ordered ScIn0.5Ga0.5Se3 (space group No. 146) was studied in SevenNet-0 (machine-learned potential), where its energy of formation equals -1.02 eV per atom.

Within PBE, cobalt monotelluride (CoTe) (space group No. 194) is found to have a density of 8.879 g/cm³, a mean distance to the nearest neighbour of 2.613 Å, a lattice constant a of 3.904 Å, a lattice constant c of 5.287 Å and a mean distance from the Co site to its 8 nearest neighbours of 2.620 Å. Experiment gives CoTe (P63/mmc) a density of 8.77 g/cm³ (B8) and a = 3.88, c = 5.37 Å (B8).

A free-standing 2D crystal of Sn3SO6 (with the lattice vectors of Pb3SO6) was studied in PBEsol, where its ionization potential equals 5.82 eV.

Within LDA, CoZrP2 (space group No. 129) (uniaxial [001] strain of +3%, laterally clamped) is found to have a density of states within about 0.2 eV of the Fermi level of 0.637 states/eV per atom.